orthorhombic C3HfZr2 (Immm), (0 0 1) facet; r2SCAN; surface energy 1.77 J/m2
monoclinic AlNaP3Sr2 (C2/m), (1 1 1) facet; r2SCAN+rVV10; surface energy 0.83 J/m2
orthorhombic ordered Mg0.5Cd0.5Se (Pna21), (1 1 0) facet; r2SCAN; surface energy 0.41 J/m2
tetragonal CNiY (P42/mmc); r2SCAN; resistivity at 300 K of a square wire 8 nm wide in r2SCAN 12.5 μΩ cm